Ge₅Si₃ in R3m (+2.25% axial strain in the [0001] direction) was studied in DFT (PBEsol), where its computed band gap equals 0.31 eV.

α-SnS (under biaxial strain of -1.2% in the (100) plane) was studied in HSE06@PBE, where its computed band gap equals 1.16 eV. In experiments on unstrained SnS (herzenbergite, Pnma), the band gap is 1.1 eV (indirect).

HgZnSSe in P3m1 was studied in revPBE, where its computed band gap equals 0.00 eV.

Within DFT-LDA, CaPbTi2O6 in P4mm is found to have a computed band gap of 1.96 eV.

W₂S₃Se in P3̄m1 (+2.4% equibiaxial strain in (0001), other strain components zero) was studied in PBE+D3(BJ), where its computed band gap equals 0.65 eV.

ZrWGe₂ in Pmmn was studied in r2SCAN meta-GGA, where its computed band gap equals 0.00 eV.

Within DFT (PBE), Na₂TaNbO₆ in P4/mmm is found to have a computed band gap of 1.75 eV.

LaLuO3 in P3m1 was studied in DFT (PBEsol), where its computed band gap equals 4.03 eV. Experimentally, LaLuO3 (perovskite, Pnma) has an optical gap of 5.6 eV.

Ga2Ta3 in P4/mbm was studied in r2SCAN meta-GGA, where its computed band gap equals 0.00 eV.

Within DFT (PBEsol), KLaF4 in P-6m2 is found to have a computed band gap of 4.77 eV.

Within mBJ, PbSrHfSnO6 in P4/mmm is found to have a computed band gap of 3.62 eV.

Within WC, Zr₂W₂C₃ in R3m (under biaxial strain of +1% in the (0001) plane) is found to have a computed band gap of 0.00 eV.